Within harmonic transition-state theory on rev-vdW-DF2, SiCl$_{3}$* dissociation to SiCl$_{2}$* + Cl* on the Ru/Si termination of CsCl-type RuSi(110), Si-precovered at 14.4 nm⁻² (slab cell with a surface area of 0.97 nm²) (remark: this method missed its lab check on clean surfaces' barriers; the surface itself rearranges) is found to have a log10 of the reverse rate coefficient in s⁻¹ per surface site at 300 °C, for unit coverages of the reacting species of 7.0.
A Sn vacancy ($\mathrm{V_{Sn}}$) in rutile SnO$_{2}$ (P4$_{2}$/mnm, #136) (N↑ − N↓ equivalent to 1 μB at q = -3 and 0 μB at q = -4) was studied in HISS + one-dimensional multiphonon theory with HSE06 coupling (remark: an unsure charge correction; such values missed their lab check badly, and real capture can be far faster), where its σ$_{n}$(T = 300 K) for direct multiphonon capture of an electron at a defect of charge -3 equals 3.3e-20 cm².
A Zn atom (neighbours O at 1.91, 1.97, 2.01 and 2.12 Å; nearest metal Ga at 3.08 Å) in a-Ga-Zn-O (cation ratio Ga:Zn = 2:1) (pristine structure from quench run 5) was studied in LAK ΔSCF on r2SCAN geometries (remark: not checked against measurements; a learned potential made the glass), where its Zn 2p BE shift vs. mean Zn BE of the defect-free film equals -0.15 eV.
Within HISS, C occupying one Si site near the interface between (1-100)-oriented 4H-SiC and its SiO$_{2}$ overlayer (site bonded to 3 C + 1 O, 4H-SiC region, 0.3 Å from interface 2) (remark: one site in one model; shallow levels aren't counted; includes a wider rearrangement of the stack) is found to have a favored charge state with the Fermi energy at the 4H-SiC VBM of 2 e and a stable defect charge in the n-type limit (E$_{F}$ = E$_{CBM}$) of 4H-SiC of 0.00 e.
Within r2SCAN, Os substituting for Si ($\mathrm{Os_{Si}}$) in Pd$_{2}$Si (P-62m, #189) (lowest-energy inequivalent site) (remark: not checked against measurements) is found to have an Os impurity formation energy, referenced to bulk Os and bulk Si of 4.17 eV.
An ordered monolayer of the amine C18H39N (R-NH2 → RNH2*, R = octadecyl) on pristine RuAl(110) (Γ = 5.32 molecules nm⁻², 2/cell) was studied in rev-vdW-DF2 (remark: this kind of calculation missed its lab check; r2SCAN+rVV10's magnetism here may be an artefact; such changes were mostly too negative; its size may be too small, as electrons may leak into the layer), where its work-function modification Δϕ due to the coating equals -3.20 eV.
A Zn atom (bonded to 4 O; 3.35 Å from the defect) at an O vacancy (charge +2; the missing O was bonded to 1 In, 1 Ga and 1 Zn; nearest metals Ga at 2.4 Å, In at 2.5 Å, Zn at 2.6 Å, Ga at 2.8 Å and Zn at 3.3 Å) in amorphous InGaZnO4 of low density (5.24 g/cm³) was studied in r2SCAN (remark: not checked against measurements; a learned potential made the glass; without the cell's charged background, about 0.2 eV higher per unit of positive charge; with the core hole its sign may differ), where its initial-state zinc 1s core-electron binding energy minus its mean value in the film without defects equals 0.34 eV and its change in the atom's initial-state Zn 1s binding energy on introducing the defect equals 0.07 eV.
Within HSE06, Co on Ga's site in β-Ga2O3 (C2/m) (on the 4i site with 6 O neighbours at a mean 2.00 Å) (remark: less sure for a partly filled d or f shell; the host's gap may be too narrow; this method missed its lab check) is found to have a (+1/0) defect level above the top of the valence band of 0.95 eV, a (+1/0) defect level below the bottom of the conduction band of 3.26 eV, a (0/−1) defect level above the top of the valence band of 2.51 eV and a (0/−1) defect level below the bottom of the conduction band of 1.70 eV.
Within r2SCAN+rVV10, a surface O atom (bonded to 3 Al; accepting an H bond from O; 2.9 Å below the adsorbate-free surface's top heavy atom) beside intact adsorbed W(CO)6 on am-Al$_{2}$O$_{3}$ with a surface OH concentration of 7.2 per nm² (adsorbed at a surface density of 0.90 × 10¹⁴ per cm²) (remark: one small patch, and a learned potential made the glass; the surface is metastable, as it has a lower form; a bond of the surface opens) is found to have a minimum O–Al bond length of 1.78 Å, a largest bond length d(O–Al) of 1.99 Å and a H···acceptor distance of the hydrogen bond accepted from O of 1.54 Å.
In on Zr's site in amorphous Zr41Si11N48 (mean over sites) was studied in PBEsol on r2SCAN geometries (remark: not checked against measurements; a learned potential made the glass; some hops differ from the host atom's; sites were chosen for an easy hop of the host's atom), where its E$_{bind}$ to an adjacent Zr vacancy (> 0 for attraction) equals -0.17 eV.
Interstitial Li in YAl3N4 (Cm) (an ordered alloy, with the pure elements as reservoirs) was studied in HSE06 (remark: a lower state may be missing; not checked against measurements), where its energy of defect formation with the Fermi level at the gap centre equals -0.42 eV, its favoured charge state with the Fermi energy at the middle of the band gap equals 1 e and its E$_{f}$(q = +1, E$_{F}$ = E$_{VBM}$) equals -2.28 eV.
FeAl (Pm-3m, #221) (under uniaxial tension along [111], all other stress components relaxed) was studied in PBEsol (remark: the same calculation in r2SCAN missed its lab check; in r2SCAN an instability sets in before the peak), where its ideal tensile strength (first maximum of the true stress) equals 30.0 GPa.
Within rev-vdW-DF2, SiH$_{3}$ adsorbed on Si-terminated IrSi(011) (axes b < a < c) precovered with 5.1 F per nm² (slab cell with a surface area of 1.57 nm²) (remark: this method missed its lab check on clean surfaces) is found to have an energy of formation from SiH$_{4}$(g) and H$_{2}$(g) of -1.60 eV.
The etch step (*O)SiF3 + HBr(g) → *OH + SiBrF3(g) (HBr breaking the last Si-O back bond; once the site has reacted with 2 HF) on α-cristobalite SiO2(101) with 4.9 single silanols per nm² (1.63 nm² cell) was studied in transition-state theory on HSE06-D3(BJ)//r2SCAN+rVV10 with a CCSD(T) cluster correction (remark: r2SCAN+rVV10 missed its lab check on barriers; a higher saddle may lie on the way; the saddle covers only a later part of the step), where its decadic logarithm of the barrier-crossing rate constant in s⁻¹ from the adsorbed state at 25 °C equals -10.5.
Within r2SCAN+rVV10, La-doped tetragonal HfO$_{2}$ (P42/nmc, 6.25% cation substitution, 1.56% of O sites vacant for charge compensation) with dopants sequentially filling adjacent cation planes perpendicular to the b axis of the polar phase (Hf$_{30}$La$_{2}$O$_{63}$ supercell, cell shape and volume relaxed to zero stress) (remark: the tetragonal cell is distorted, and is tetragonal only on average) is found to have an average Bader charge of La of 2.16 e, an average Bader charge of Hf of 2.73 e and an average Bader charge of O of -1.37 e.
a threefold-coordinated Ge atom with one dangling bond and three Ge neighbours, near the interface between GeO$_{2}$ and Ge(001) (1.5 Å into the Ge from interface 2, total charge 0, reaction: Ge-H + H′2 → Ge-H′ + HH′) was studied in HSE06 (remark: one path at one site in one model; not checked against measurements), where its energy of reaction (final minus initial state) equals 0.01 eV.
interstitial B at the coincidence interface of tetragonal MoSi2(110) with Ta-terminated WC-type TaN(0001) (one solute atom per 0.71 nm², matched at 4:9 surface cells, rotated by 0.1°, TaN strained by 2.8% and 2.5%) was studied in r2SCAN (remark: not checked against measurements; an idealized interface, with no sites tried inside the TaN), where its lowest segregation energy relative to an interstitial site in bulk MoSi$_{2}$ (negative = favored) equals -1.83 eV.
Within harmonic transition-state theory on RPBE//rev-vdW-DF2, oxygen loss from adsorbed CH$_{2}$CO (CH$_{2}$CO* → CH$_{2}$C* + O*) on the Ni/Si-terminated NiSi(010) slab with bulk axes b < a < c is found to have a log10 k$_{fwd}$ (s⁻¹) at 200 °C of -2.0, a log10 k$_{fwd}$ (s⁻¹) at 300 °C of 0.7, a log10 k$_{fwd}$ (s⁻¹) at 400 °C of 2.6, a log10 of the reverse rate coefficient in s⁻¹ per surface site at 300 °C, for unit coverages of the reacting species of -6.9 and a log10 of the reactive sticking coefficient at 300 °C of -3.9.
Within binary-encounter-Bethe (BEB) theory on G0W0 levels//ωB97X-D3(BJ), gaseous InCl2(OSiMe3) (name: dichloro(trimethylsiloxo)indium) (remark: not checked against measurements) is found to have a total electron impact ionisation cross-section at 12 eV of 0.317 Å², a total electron impact ionisation cross-section at 15 eV of 2.97 Å², a total electron impact ionisation cross-section at 20 eV of 8.85 Å², a total electron impact ionisation cross-section at 30 eV of 16.8 Å², a total electron impact ionisation cross-section at 50 eV of 23.3 Å² and a total electron impact ionisation cross-section at 70 eV of 24.7 Å².
2H-WSe2 (P63/mmc) with P on 1% of the Se sites (3.2×10²⁰ cm⁻³) (bulk layered crystal, periodic array of neutral dopants, at the undoped r2SCAN+rVV10 lattice, no spin-orbit coupling) was studied in LAK on r2SCAN+rVV10 geometries (remark: not checked against measurements), where its E$_{VBM}$ − E$_{F}$ (pristine host, rigid bands, equal hole concentration) equals 0.207 eV and its D(E$_{F}$) for rigid bands of the pure host at matched hole density equals 2.4e+21 per eV per cm³.
A Si–C defect pair ($\mathrm{Si_{Zr}}$–$\mathrm{C_{O}}$) in monoclinic ZrO$_{2}$ (global-minimum configuration found for each charge state) was studied in HSE06 (remark: its two charges lie on unlike sites or axes; not checked against measurements), where its ε(+2/-2) − E$_{VBM}$ at ΔV/V = -1.5% (hydrostatic) equals 3.549 eV, its ε(+2/-2) − E$_{VBM}$ at ΔV/V = +1.5% (hydrostatic) equals 3.461 eV, its Fermi level above E$_{V}$ at which the stable charge state changes between +2 and -2, with -2% biaxial strain in the (001) plane equals 3.533 eV, its Fermi level above E$_{V}$ at which the stable charge state changes between +2 and -2, with +2% biaxial strain in the (001) plane equals 3.499 eV, its CTL (+2/-2) referenced to the valence band edge at -1% strain, uniaxial loading along [100] equals 3.508 eV and its CTL (+2/-2) referenced to the valence band edge at +1% strain, uniaxial loading along [100] equals 3.485 eV.
an O vacancy with added 2 Cl near the interface of amorphous SiO2 on amorphous InGaZnO4 (1.3 Å into the amorphous InGaZnO4 from interface 1) was studied in HSE06 (remark: one site in one model; its depth differs with its charge; this method missed its lab check), where its isotropic O-17 hyperfine coupling constant of the atom with the largest spin density, charge state +1 equals -43.5 MHz.
Within PBE0-D3(BJ)//ωB97X-D3(BJ), the reactant complex of the gas-phase abstraction Ir(Me-amd)(CO)2 + H → Ir(CH3NC(CH2)NCH3)(CO)2 + H2 (doublet; Me-amd: N,N'-dimethylacetamidinate) (remark: not checked against measurements) is found to have a relative enthalpy at 298 K (vs. separated reactants) of -137.4 kJ/mol.
Within HSE06 ΔSCF on r2SCAN+rVV10 geometries, a C atom (bonded to 2 H, N and C; one of 4 alike) of intact adsorbed SiH2(NEt2)2 on bare Si(100) p(2×2) surface with tilted dimers (adsorbed at a surface density of 0.42 × 10¹⁴ per cm²) (remark: its lab check passed, but had no case like this; partly dissociated, with a bond stretched by over 18%; at best metastable, as a reacted form is lower) is found to have a BE(C 1s) relative to E$_{vac}$ of the surface prior to adsorption (single-line experimental calibration) of 290.60 eV.
A C atom (in C5H7O2; bonded to O and 2 C; one of 2 alike) of reacted acetylacetone (enol) (split into C5H7O2 (on Mg) and H (on O)) on clean MgO(100) surface (adsorbed at a surface density of 0.71 × 10¹⁴ per cm²) was studied in r2SCAN ΔSCF on r2SCAN+rVV10 geometries (remark: not checked against measurements; other products may be lower), where its initial-state part of the C 1s shift (relative to C bonded to O and 2 C in gaseous Hacac, C-O 1.25 Å, C-C 1.43 to 1.50 Å) equals -0.70 eV.
Within LAK ΔSCF on r2SCAN geometries, an O atom (neighbours Zn at 1.93 Å (which has 3 O), Zn at 1.96 Å (4 O), Zn at 1.98 Å (4 O), In at 2.25 Å (6 O); 2.52 Å from the defect) at interstitial H (charge -1; as H on metal; nearest metals Zn at 1.9 Å, In at 1.9 Å, Zn at 1.9 Å, Zn at 3.2 Å and Zn at 3.2 Å) in a-In-Zn-O (cation ratio In:Zn = 1:2) (remark: not checked against measurements; a learned potential made the glass; usually not the lowest form at this charge; includes a lasting rearrangement of the glass; without the cell's charged background, about 0.2 eV higher per unit of positive charge) is found to have an O 1s BE shift vs. mean O BE of the defect-free film of -0.08 eV.
Within LAK on r2SCAN geometries, an O atom (bonded to 2 Ga and 1 Zn; 3.49 Å from the defect) at interstitial H (charge -1; as H on metal; nearest metals Zn at 1.5 Å, Zn at 2.0 Å, Zn at 2.7 Å, Zn at 2.8 Å and Zn at 3.0 Å) in amorphous Ga-Zn oxide (Ga:Zn = 1:5) (remark: such values missed their lab check; a learned potential made the glass; usually not the lowest form at this charge) is found to have a ¹⁷O quadrupolar coupling constant C_Q of 4.52 MHz.
Rh$_{2}$Si (Pnma, #62) (Co$_{2}$Si-type phase, cell edges b < a < c, stretched along [010] with zero transverse and shear stresses) was studied in r2SCAN (remark: this method missed its lab check; in r2SCAN an instability sets in before the peak), where its ideal tensile strength (first maximum of the true stress) equals 21.2 GPa and its ratio of theoretical strength to Young's modulus (σ$_{th}$/E) equals 0.096.
Within PBE0-D3(BJ)/SMD//B3LYP-D4, the aqueous reaction Hf(OSiH$_{3}$)$_{2}$(OH)-OSiH$_{3}$ + H$_{3}$PO$_{4}$ (Hf–O cleavage, Hf silicate cluster model) (microsolvated by 3 extra waters, 1 mol/L etchant, metal binds the entering ligand first) (remark: this method missed its lab check; the change with temperature is unreliable; the metal has fewer neighbors than in many solids, so may react far more easily than its film; the metal may hold too few waters; ωB97M-V's barriers on metals are below measured ones; forms with a further bridge, which can be much lower, were left out) is found to have a log10 of the reaction rate per bond in 1/s from the Eyring equation at 80 °C with 1 M etchant of 3.7 and a log10 of the reaction rate per bond in 1/s from the Eyring equation at 160 °C with 1 M etchant of 5.3.
Within PBEsol on rescaled r2SCAN geometries, an isolated [001] wire in vacuum, 0.93 nm in diameter, of ZrSi$_{2}$ (Cmcm, #63) (15 atoms/cell, cell formula Zr$_{5}$Si$_{10}$, 300 K, I ∥ wire axis) (remark: not checked against measurements; partly reconstructed from the ideal cut; very sensitive to the Fermi level) is found to have a ballistic conductance G with a rigid -0.2 eV shift of the Fermi level of 3.35 G₀, a ballistic conductance G with a rigid -0.1 eV shift of the Fermi level of 3.48 G₀, a ballistic conductance G with a rigid +0.1 eV shift of the Fermi level of 3.81 G₀ and a ballistic conductance G with a rigid +0.2 eV shift of the Fermi level of 5.51 G₀.
Within harmonic transition-state theory on optB88-vdW//rev-vdW-DF2, the dissociation of adsorbed Co(CO)$_{3}$(NO) into adsorbed Co(CO)$_{2}$(NO) and CO on the Co/Si-terminated CoSi(100) surface already bearing 3.4 CO per nm² (slab cell with a surface area of 1.17 nm²) (remark: the same calculation in rev-vdW-DF2 missed its lab check on clean surfaces' barriers; no saddle, as the path falls straight to the products; may be too fast, as any rise to the separated fragments isn't counted; further bonds break past the saddle) is found to have a log10 of the probability of reaction per impinging gas molecule at 300 °C, provided the layer does not block it of 0.0.
A Ga–C defect pair ($\mathrm{Ga_{Si}}$–$\mathrm{C_{Si}}$) in 4H-SiC (global-minimum configuration found for each charge state) was studied in DD-r2SCAN (remark: not checked against measurements), where its P$_{min}$ (q = 0), lowest principal value of the elastic dipole tensor P$_{ij}$ (P > 0 for expansion) equals -12.8 eV, its second-largest principal component of the elastic dipole tensor for charge state 0 (positive if the defect expands the lattice) equals -5.9 eV and its largest principal value of the elastic dipole tensor in charge state 0 (positive for lattice expansion) equals -5.4 eV.